According to DD-RSH-CAM with spin-orbit coupling, Ra2IBr3 [Pmn21] has a calculated DD-RSH-CAM direct–fundamental gap difference Eg,dir − Eg of 0.00 eV.
At the DD-RSH-CAM with spin-orbit coupling level, the rubidium sodium cadmium telluride RbNaCdTe2 [I-4m2, no. 119] shows a calculated DD-RSH-CAM direct–fundamental gap difference Eg,dir − Eg of 0.00 eV.
At the DD-RSH-CAM with spin-orbit coupling level, LiAlTe2 [I-42d] shows a calculated DD-RSH-CAM direct–fundamental gap difference Eg,dir − Eg of 0.00 eV.
At the DD-RSH-CAM with spin-orbit coupling level, KSnBr3 [R3c] shows a calculated DD-RSH-CAM direct–fundamental gap difference Eg,dir − Eg of 0.01 eV.
According to DD-RSH-CAM with spin-orbit coupling, Ba2SiS4 [Pnma, no. 62] has a calculated DD-RSH-CAM direct–fundamental gap difference Eg,dir − Eg of 0.01 eV.
At the DD-RSH-CAM with spin-orbit coupling level, Na6BiH2Br [P4/mmm] shows a calculated DD-RSH-CAM direct–fundamental gap difference Eg,dir − Eg of 0.00 eV.
At the DD-RSH-CAM with spin-orbit coupling level, the cadmium beryllium sulfide Cd3BeS4 [I-42m, no. 121] shows a calculated DD-RSH-CAM direct–fundamental gap difference Eg,dir − Eg of 0.00 eV.
According to DD-RSH-CAM with spin-orbit coupling, the magnesium indium sulfide MgIn2S4 [I-4, no. 82] has a calculated DD-RSH-CAM direct–fundamental gap difference Eg,dir − Eg of 0.00 eV.
According to DD-RSH-CAM, MgSiF6 [Fm-3m] has a calculated DD-RSH-CAM direct–fundamental gap difference Eg,dir − Eg of 0.00 eV.
According to DD-RSH-CAM with spin-orbit coupling, Ca2(CN2)Te [P2/m, no. 10] has a calculated DD-RSH-CAM direct–fundamental gap difference Eg,dir − Eg of 0.00 eV.
According to DD-RSH-CAM with spin-orbit coupling, LaLuS3 [Cmcm] has a calculated DD-RSH-CAM direct–fundamental gap difference Eg,dir − Eg of 0.50 eV.
At the DD-RSH-CAM with spin-orbit coupling level, GeAsH [P213] shows a calculated DD-RSH-CAM direct–fundamental gap difference Eg,dir − Eg of 0.40 eV.